Calculations on Ca2CuGa3Al4 (space group P-4m2) with PET-OMat-S (machine-learned potential) yield a mean atomic volume of 19.7 Å^3/atom. With HSE06+D3(BJ), we obtain for C₁₀H₁₀Br₂N₂ (space group #2) (P = 2 GPa) a theoretical E_gap of 2.13 eV.